Calculated properties

At the AFQMC level, Li2BaSrSb2 (#115) shows a cohesive energy of 2.998 eV/atom.
According to AFQMC, LiBiS2 (#166) has a cohesive energy of 3.261 eV/atom.
At the AFQMC level, Sr2IBr3 (P-4m2) shows a cohesive energy of 3.798 eV/atom.
According to AFQMC, CsH2N (#1) has a cohesive energy of 2.968 eV/atom.
At the AFQMC level, AlSBr (#12) shows a cohesive energy of 3.975 eV/atom.
According to AFQMC, cubic perovskite barium metasilicate (#221) has a cohesive energy of 5.764 eV/atom.
At the AFQMC level, PCl2Br (P1) shows a cohesive energy of 2.537 eV/atom.
According to AFQMC, KNaF2 (R-3m) has a cohesive energy of 3.575 eV/atom.
At the AFQMC level, silicon diselenide (SiSe2) (#164) shows a cohesive energy of 3.731 eV/atom. Measurements on SiSe2 (phase not stated) find a cohesive energy of 3.61 eV per atom (heats of formation).
At the AFQMC level, cadmium(II) iodide (CdI2) (#166) shows a cohesive energy of 2.019 eV/atom. Experiment gives CdI2 (phase not stated) a cohesive energy of 1.82 eV per atom (heats of formation).
According to AFQMC, α-silver gallium oxide has a cohesive energy of 4.256 eV/atom.
At the AFQMC level, NaIBr2 (#12) shows a cohesive energy of 2.216 eV/atom.